{"compound": "YCuIn", "space_group": "P63/mmc", "method": "r²SCAN", "ρλ figure of merit along the worst transport axis [×10⁻¹⁶ Ω m²]": 19.2}
{"compound": "LaMgFe2O6", "space_group": "P1", "method": "r2SCAN+U", "volume [Å^3/atom]": 11.1}
{"compound": "Pt3Cu4Au", "space_group": "I4/mmm", "method": "r²SCAN", "C11 [GPa]": 273, "C12 [GPa]": 161, "C13 [GPa]": 183, "C33 [GPa]": 212, "C44 [GPa]": 95.3, "C66 [GPa]": 80.8}
{"compound": "KEu4F10", "space_group": "I4/m", "method": "r²SCAN", "orbital-resolved DOS at E_F for Eu 5d (eV⁻¹ per Eu atom)": 0.005, "orbital-resolved DOS at E_F for Eu 4f (eV⁻¹ per Eu atom)": 4.02, "orbital-resolved DOS at E_F for F 2p (eV⁻¹ per F atom)": 0.031}
{"compound": "Fe5Co", "space_group": "P-3m1", "method": "r²SCAN", "Re(ε) at 633 nm": -2.7, "ε″(633 nm)": 21}
{"compound": "La4Pd2Ga5", "space_group": "P2/m", "method": "r²SCAN", "orbital-resolved DOS at E_F for La 5d (eV⁻¹ per La atom)": 0.81, "orbital-resolved DOS at E_F for La 4f (eV⁻¹ per La atom)": 0.11, "orbital-resolved DOS at E_F for Pd 4d (eV⁻¹ per Pd atom)": 0.13, "orbital-resolved DOS at E_F for Ga 4s (eV⁻¹ per Ga atom)": 0.035, "orbital-resolved DOS at E_F for Ga 4p (eV⁻¹ per Ga atom)": 0.52}
{"compound": "Sc8SbAs3Te4", "space_group": "R-3m", "method": "r²SCAN", "orbital-resolved DOS at E_F for Te 5p (eV⁻¹ per Te atom)": 0.076}
{"compound": "MgSi", "space_group": "Cmcm", "method": "r²SCAN", "shear modulus μ [GPa]": 19.1, "elastic modulus [GPa]": 52.4, "lateral contraction ratio ν": 0.37, "ρ [g/cm^3]": 2.34, "bulk modulus [GPa]": 66.8, "elastic anisotropy (universal index)": 6.0}
{"compound": "C2H6AlCl3Se", "space_group": "Pbcm", "method": "r2SCAN + spin-orbit coupling", "bandgap (r2SCAN, SOC included) [eV]": 5.19}
{"compound": "WPt9Al2", "space_group": "P4/mmm", "method": "r²SCAN", "orbital-resolved DOS at E_F for W 5d (eV⁻¹ per W atom)": 1.56, "orbital-resolved DOS at E_F for Pt 5d (eV⁻¹ per Pt atom)": 0.43, "orbital-resolved DOS at E_F for Al 3p (eV⁻¹ per Al atom)": 0.085}
{"compound": "LiCmCl4", "space_group": "I41/a", "method": "r²SCAN", "per-atom curium 6d orbital population (occupied states)": 1.6, "per-atom curium 5f orbital population (occupied states)": 7.1, "center of gravity of occupied Cm 5f states relative to the valence band edge E_v [eV]": -1.46, "number of 3p electrons per chlorine atom in filled states": 5.5, "chlorine 3p band centre (filled states only, valence band top at zero) [eV]": -1.56}
{"compound": "Y3Fe2Si3", "space_group": "Cmcm", "method": "r²SCAN", "remark": "With all its spins parallel, the crystal lies 53 meV per spin above this order in r2SCAN, which is far less than in the model. So its spins don't follow the model, and none of these values can be relied on", "paramagnetic Curie–Weiss temperature [K]": -372}
{"compound": "Rb2PmPuO6", "space_group": "Fm-3m", "method": "r²SCAN", "formation energy from the elements [eV atom⁻¹]": -2.68}
{"compound": "ZnMnAl4Se8", "space_group": "P-4", "method": "HSE", "theoretical energy band gap [eV]": 3.32}
{"compound": "CrSbS3", "space_group": "Pnma", "method": "r2SCAN+rVV10", "pressure derivative of the band gap [meV/GPa]": -34.1, "theoretical bandgap volume deformation potential α_V [eV]": 1.60, "theoretical rate of change of the minimum vertical gap with the natural logarithm of volume [eV]": 1.15, "slope of ln(magnetic moment) vs. ln(volume)": 0.20, "bulk modulus [GPa]": 46.9}
{"compound": "Y4MgZn2Al", "space_group": "R-3m", "method": "r²SCAN", "Re(ε) at 633 nm": 4.7, "ε″(633 nm)": 20}
{"compound": "NaRuP2O7", "space_group": "C2", "method": "r²SCAN", "⟨μ_spin(Ru)⟩ including induced moments [μ_B]": 1}
{"compound": "Y2MnAlC", "space_group": "P4/mmm", "method": "r²SCAN", "CIE L*": 76, "CIE a*": -1, "b*": -1, "CIELAB chroma": 1}
{"compound": "Y8GeP3Te4", "space_group": "R-3m", "method": "r2SCAN+rVV10", "DOS(E_F) (with SOC) [per eV per atom]": 0.34}
{"compound": "VPd9Ag2", "space_group": "P4/mmm", "method": "r²SCAN", "largest local spin moment inside an integration sphere [μ_B]": 1.58}
{"compound": "Ba2Ga3Bi2", "space_group": "C2/m", "method": "r2SCAN+rVV10", "C44 [GPa]": 14.9, "C55 [GPa]": 11.9, "C66 [GPa]": 27.6, "C15 [GPa]": 1.2, "C25 [GPa]": 4.4, "C35 [GPa]": -5.0}
{"compound": "Y12Co5Bi", "space_group": "Immm", "method": "r²SCAN", "orbital-resolved DOS at E_F for Y 4d (eV⁻¹ per Y atom)": 0.48, "orbital-resolved DOS at E_F for Co 3d (eV⁻¹ per Co atom)": 0.40, "orbital-resolved DOS at E_F for Bi 6s (eV⁻¹ per Bi atom)": 0.011, "orbital-resolved DOS at E_F for Bi 6p (eV⁻¹ per Bi atom)": 0.14}
{"compound": "Ba2BiUSe6", "space_group": "P21/c", "method": "r2SCAN+rVV10", "volume [Å^3/atom]": 31.2}
{"compound": "Mg5Pt2Ag", "space_group": "Pbam", "method": "r²SCAN", "CIE L*": 92, "CIE a*": -2, "b*": 10, "CIELAB chroma": 11}
{"compound": "Ba10Sb4O3", "space_group": "I4/mmm", "method": "HSE", "theoretical band-gap energy (incl. SOC) [eV]": 0.00}
{"compound": "C7H7BrOS", "space_group": "P212121", "method": "r2SCAN+rVV10", "distance between the nearest carbon and hydrogen atoms [Å]": 1.08, "C–C nearest-neighbor distance [Å]": 1.39, "distance between the nearest oxygen and sulfur atoms [Å]": 1.50, "distance between the nearest carbon and bromine atoms [Å]": 1.90}
{"compound": "Pb2NpO5", "space_group": "Immm", "method": "r2SCAN+U", "zz component of the Pb electric-field-gradient tensor in its principal axis system [×10²¹ V/m²]": 14.0, "lead electric field gradient (EFG) asymmetry parameter": 0.90}
{"compound": "SrNiSn4", "space_group": "Cmcm", "method": "r²SCAN", "number of 3d electrons per nickel atom in filled states": 9.0, "occupied Ni 3d band center relative to the Fermi level [eV]": -2.08, "number of 5s electrons per tin atom in filled states": 1.6, "occupied Sn 5s band center relative to the Fermi level [eV]": -7.19, "number of 5p electrons per tin atom in filled states": 2.8, "occupied Sn 5p band center relative to the Fermi level [eV]": -3.17}
{"compound": "FeRh2", "space_group": "I41/amd", "method": "r²SCAN", "Bader partial charge averaged over Fe sites [e]": 0.68, "Bader partial charge averaged over Rh sites [e]": -0.34}
{"compound": "Sr2InRuO6", "space_group": "Fm-3m", "system": "Ru-99 Moessbauer spectrometry", "method": "r²SCAN", "Ru isomer shift δ (vs. Ru metal) [mm/s]": 0.08, "Ru quadrupole interaction eQV_zz [mm/s]": -0.01, "zz component of the Ru electric-field-gradient tensor in its principal axis system [×10²¹ V/m²]": -0.075, "ruthenium electric field gradient (EFG) asymmetry parameter": 0.00}
{"compound": "CuGa3As2Se2", "space_group": "P-4m2", "method": "r²SCAN", "effective mass of conduction electrons within the a–b plane [m_e]": 0.059, "electron effective mass along the c axis [m_e]": 0.070}
{"compound": "TaPt3", "space_group": "Pmmn", "method": "r²SCAN", "ρλ figure of merit along the worst transport axis [×10⁻¹⁶ Ω m²]": 29.5}